When Cs3PrY2Se6 (C2/m) is calculated with r²SCAN+rVV10 shifted to the HSE06 gap (remark: 4f levels left out), the onset of direct absorption at 1 per μm is 3.25 eV, the computed onset above band gap is 0.64 eV, the onset of direct absorption at 10 per μm is 3.35 eV, the direct absorption at 589 nm is 0.00 per μm and the efficiency of an ideal solar cell 0.5 μm thick by direct absorption is 2.2 %. When sodium lead yttrium bromide (NaPbYBr$_{6}$) (P$\bar{3}$1c) is calculated with r²SCAN shifted to the HSE06 gap+SOC, the onset of direct absorption at 1 per μm is 3.60 eV, the computed onset above band gap is 0.13 eV, the onset of direct absorption at 10 per μm is 3.83 eV, the direct absorption at 589 nm is 0.00 per μm and the efficiency of an ideal solar cell 0.5 μm thick by direct absorption is 0.8 %. When barium aluminum sulfide (Ba$_{2}$Al$_{2}$S$_{5}$) (C2/c) is calculated with r²SCAN+rVV10 shifted to the HSE06 gap, the onset of direct absorption at 1 per μm is 4.56 eV, the computed onset above band gap is 0.32 eV, the onset of direct absorption at 10 per μm is 4.94 eV, the direct absorption at 589 nm is 0.00 per μm and the efficiency of an ideal solar cell 0.5 μm thick by direct absorption is 0.0 %. We ran r²SCAN+U shifted to the HSE06 gap on bismuth gallium chromium oxide (BiGa$_{2}$CrO$_{6}$) (C2/c) and found that its onset of direct absorption at 1 per μm is 3.74 eV, its computed onset above band gap is 0.05 eV, its onset of direct absorption at 10 per μm is 4.78 eV, its direct absorption at 589 nm is 0.00 per μm and its efficiency of an ideal solar cell 0.5 μm thick by direct absorption is 0.4 %. When Tl$_{2}$Mg(SeO$_{3}$)$_{2}$ (R$\bar{3}$m) is calculated with r²SCAN shifted to the HSE06 gap, the onset of direct absorption at 1 per μm is 4.27 eV, the computed onset above band gap is 0.13 eV, the onset of direct absorption at 10 per μm is 4.65 eV, the direct absorption at 589 nm is 0.00 per μm and the efficiency of an ideal solar cell 0.5 μm thick by direct absorption is 0.0 %. We ran r²SCAN+U+rVV10 shifted to the HSE06 gap on manganese gallium iodide (MnGa$_{2}$I$_{8}$) (C2/m) and found that its onset of direct absorption at 1 per μm is 2.92 eV, its computed onset above band gap is 0.18 eV, its onset of direct absorption at 10 per μm is 3.82 eV, its direct absorption at 589 nm is 0.00 per μm and its efficiency of an ideal solar cell 0.5 μm thick by direct absorption is 5.3 %. We ran r²SCAN+rVV10 shifted to the HSE06 gap on C$_{13}$H$_{16}$N$_{6}$O (P$\bar{1}$) and found that its onset of direct absorption at 1 per μm is 4.26 eV, its computed onset above band gap is 0.13 eV, its onset of direct absorption at 10 per μm is 4.29 eV, its direct absorption at 589 nm is 0.00 per μm and its efficiency of an ideal solar cell 0.5 μm thick by direct absorption is 0.0 %. We ran r²SCAN+U shifted to the HSE06 gap on LiFePO4 (Cmcm) and found that its onset of direct absorption at 1 per μm is 5.54 eV, its computed onset above band gap is 1.37 eV, its onset of direct absorption at 10 per μm is 6.37 eV, its direct absorption at 589 nm is 0.00 per μm and its efficiency of an ideal solar cell 0.5 μm thick by direct absorption is 0.0 %.